DFT results

Ni₂Rh₅Ir₂ (P1̄) by r2SCAN meta-GGA → field gradient Vzz (Ir) 2.87 ×10²¹ V/m², field gradient's asymmetry (Ir) 0.82
YRuIrGe₂ (I4̄m2), recoil-free γ-ray resonance absorption by iridium-193 by r2SCAN meta-GGA → quadrupole splitting (Ir) 1.24 mm/s, field gradient Vzz (Ir) 8.04 ×10²¹ V/m², field gradient's asymmetry (Ir) 0.00
NdOs4P12 (Im-3), 189Os Mössbauer spectrum by r2SCAN meta-GGA → isomer shift against a source of ¹⁸⁹Ir (Os) -0.01 mm/s, quadrupole coupling (Os) 14.06 mm/s, field gradient Vzz (Os) 19.7 ×10²¹ V/m², field gradient's asymmetry (Os) 0.00
PbSe (110)/HfSiO₄ (100) heterojunction by r2SCAN+rVV10 with HSE06 band edges (remark: this method missed its lab check) → conduction offset (film less substrate) -3.24 eV
Sr₂HfNbO₆ (P4/mmm) by r2SCAN meta-GGA → Curie Weiss temperature 122 K
SrYCuTe3 (Cmcm) by r2SCAN + spin-orbit coupling (remark: The undoped crystal's own electrons and holes change the coefficient by 10 μV/K or more up to 10¹⁹ per cm³ at 900 K, and the second set's often at heavier doping and lower temperature too. Those values hang on the gap, and on giving electrons and holes the same relaxation time. r2SCAN usually makes a gap too narrow. HSE06 gives these bands a gap of 0.97 eV) → undoped conductivity over relaxation time (c, 300 K) 3.1e-06 ×10¹⁸ per Ω m s
PO2F (P212121) by r2SCAN+rVV10 → rms displacement along one axis at 0 K (P) 0.047 Å, rms displacement along one axis at 0 K (O) 0.068 Å, rms displacement along one axis at 0 K (F) 0.068 Å
ZrNiRu₂B (P4/mmm) by r2SCAN + spin-orbit coupling → orbital moments (spins along c, Zr) -0.005 μB, orbital moments (spins along c, Ni) 0.012 μB, orbital moments (spins along c, Ru) 0.011 μB, orbital moments (spins along a, Ni) 0.006 μB, orbital moments (spins along a, Ru) 0.018 μB
14H-silicon carbide (P3m1), electrons as charge carriers by HSE06 + spin-orbit coupling → Seebeck coefficient at 600 K (doping 1e+18 per cm³) -567 μV/K, Seebeck coefficient at 600 K (doping 1e+20 per cm³) -184 μV/K, Seebeck coefficient at 600 K (doping 1e+21 per cm³) -62 μV/K
MgCoP4O12 (C2/c), at 300 K by r2SCAN+U → lattice thermal conductivity within one 100 nm grain (a) 2.1 W/(m K), lattice thermal conductivity within one 100 nm grain (b) 2.4 W/(m K), lattice thermal conductivity within one 100 nm grain (c) 2.0 W/(m K)
Tl2SnTeSe5 (Cmc21) by r2SCAN+rVV10 → energy above hull 11 meV/atom
Ba2Bi2O7 (Imma), Bi on Ba's site, site 4a at 0 0 0, in equilibrium with the phases into which the crystal would decompose by r2SCAN with HSE06 band edges (remark: further charges may be stable; Its formation energy is below zero at every Fermi level, so either the crystal takes up this defect in bulk, or a competing phase that would limit it isn't listed) → formation energy with Fermi level at valence band top (charge +1) -1.69 eV, formation energy with Fermi level at valence band top (charge 0) -0.27 eV
Zr₄PtGa (P4/mcc) by r2SCAN meta-GGA → states at the Fermi level 0.83 per eV per atom
Zn₄V₂O₉ (P2₁), Al at the Zn position (Al_{Zn}), Wyckoff 2a (0.28, 0.7, 0.39), at the chemical potential limit that most favors the defect by r2SCAN with HSE06 band edges (remark: further charges may be stable) → formation energy with Fermi level in mid gap -0.19 eV
Sc5HfAl3 (P63/mcm) by r2SCAN meta-GGA → quadrupole coupling size (Al) 2.85 MHz, highest NQR line (Al) 0.856 MHz
MnPtZn (Imm2) by r2SCAN meta-GGA → field gradient Vzz (Pt) 11.2 ×10²¹ V/m², field gradient's asymmetry (Pt) 0.13
quartz-type gallium arsenate (GaAsO4) by r2SCAN meta-GGA → vibrational entropy (50 K) 10.8 J/(mol K)
platinum diselenide (Cmcm) by r2SCAN meta-GGA → daylight through a 10 nm film 20 %
β-Ga₂O₃ (2̄01) contacted by MoN by r2SCAN meta-GGA → interface energy 1.27 J/m²
MnPd₆Ge (P4/mmm) by r2SCAN + spin-orbit coupling → magnetic anisotropy constant -0.17 MJ/m³
triiron silicide (P6₃/mmc) by r2SCAN + spin-orbit coupling → orbital moments (spins along c, Fe) 0.053 μB, orbital moments (spins along c, Si) -0.003 μB, orbital moments (spins along a, Fe) 0.054 μB, orbital moments (spins along a, Si) -0.002 μB
Ca2BiVO6 (Cmc21), Si on V's site by r2SCAN with HSE06 band edges (remark: further charges may be stable) → transition level above valence band (0/-1) 0.76 eV, transition level below conduction band (0/-1) 3.44 eV
Mg₂V₂O₇ (001)/PbSe (110) heterojunction by r2SCAN+rVV10 with HSE06 band edges (remark: this method missed its lab check) → conduction offset (film less substrate) 0.43 eV
Y₂ScN₃ (P3̄m1), Mn at the Sc position (Mn_{Sc}) by HSE06 hybrid DFT → transition level above valence band (+1/0) 0.37 eV, transition level below conduction band (+1/0) 0.63 eV, transition level above valence band (0/-1) 0.73 eV, transition level below conduction band (0/-1) 0.26 eV
FrUS2 (P63/mmc) by r2SCAN+rVV10 → formation energy -1.72 eV/atom
Hf2Mn3Si (P63/mmc) by r2SCAN + spin-orbit coupling → magnetic anisotropy constant 2.90 MJ/m³, magnetic anisotropy energy 0.54 meV per magnetic atom
GaAs (111)B/GaP (111)A heterojunction, coincidence cell 4 by HSE06 hybrid DFT (remark: not checked against measurements) → conduction offset (film less substrate) -0.26 eV
PtAuSbO₆ (C2/c) by r2SCAN meta-GGA → bulk modulus 122 GPa
strontium nitride fluoride (Fd3̄m), F antisite on the N site (F_{N}), at the allowed chemical potentials that minimize its formation energy by r2SCAN with HSE06 band edges (remark: further charges may be stable) → formation energy with Fermi level at valence band top (charge +2) -2.54 eV, formation energy with Fermi level at valence band top (charge +1) -0.47 eV, formation energy with Fermi level at valence band top (charge 0) 1.15 eV
Ca₃Ir₂Al₂ (Pbcm) by r2SCAN meta-GGA → field gradient Vzz (Ir) -28.1 ×10²¹ V/m², field gradient's asymmetry (Ir) 0.67, quadrupole coupling size (Ir) 555 MHz, highest NQR line (Ir) 297 MHz
MgO (P63/mmc), electrons by r2SCAN + spin-orbit coupling → Seebeck coefficient at 300 K (doping 1e+18 per cm³) -384 μV/K, Seebeck coefficient at 300 K (doping 1e+19 per cm³) -196 μV/K, Seebeck coefficient at 300 K (doping 1e+20 per cm³) -63 μV/K
CoRu₃Al₄ (I4/mmm) by r2SCAN + spin-orbit coupling → magnetic anisotropy constant 0.060 MJ/m³, magnetic anisotropy energy 0.038 meV per magnetic atom